DFT results

With r²SCAN, we obtain for CaReN3 (C2/c, monoclinic) a distance to the next valence band of 0.00 eV.
With r2SCAN+rVV10, we obtain for C12H13N3O4 (Cc, monoclinic) a distance to the next valence band of 0.03 eV.
Calculations on CsCrUO6(OH)·H2O (P21/c) with r²SCAN yield a distance to the next valence band of 0.00 eV.
With r2SCAN+rVV10, we obtain for Hg2SnF6 (P-1) a distance to the next valence band of 1.81 eV.
With r²SCAN, we obtain for BaGaF5 (C2/c, monoclinic) a distance to the next valence band of 0.00 eV.
With r²SCAN, we obtain for InTiNbO6 (P-31c, trigonal) a distance to the next valence band of 0.00 eV.
With r2SCAN+rVV10, we obtain for CsCdAsBr6 (P312) a distance to the next valence band of 0.25 eV.
With r²SCAN, we obtain for SrBe2As2 (P-3m1, trigonal) a distance to the next valence band of 0.00 eV.
Calculations on CuMg2GaSe4 (I-42m, tetragonal) with r²SCAN yield a distance to the next valence band of 0.01 eV.
Calculations on La4CoCl5 (C2/m) with r2SCAN+rVV10 yield a distance to the next valence band of 0.21 eV.
With r²SCAN, we obtain for Mg3Ta2O8 (C2/c, monoclinic) a distance to the next valence band of 0.00 eV.
Calculations on CaGa2As2 (P63/mmc, hexagonal) with r²SCAN yield a distance to the next valence band of 1.16 eV.